1. PdNi2Sn (P4/mmm): DFT (PBEsol) crystal density 10.47 g/cm³, mean nearest-neighbour distance 2.662 Å, unit cell dimension a 3.834 Å, unit-cell parameter c 3.695 Å, average distance from the Sn site to its 12 nearest neighbors 2.679 Å